{"formula": "Cd2SnMgO4", "sg": "Pmm2", "case": "+0.8% biaxial strain in the (001) plane", "xc": "PBE", "length of lattice vector a [Å]": 3.606, "lattice parameter b [Å]": 7.529, "lattice constant c [Å]": 4.847, "ρ [g/cm³]": 5.449, "mean nearest-neighbor separation [Å]": 2.096, "shortest Sn–neighbor distance in the first coordination shell [Å]": 2.192}
{"formula": "monoclinic SnSiO4", "sg": "Pc", "xc": "r²SCAN", "length of lattice vector a [Å]": 5.520, "lattice parameter b [Å]": 8.013, "lattice constant c [Å]": 4.254, "ρ [g/cm³]": 3.721, "mean nearest-neighbor separation [Å]": 1.731, "lattice angle β of the conventional cell [°]": 90.93}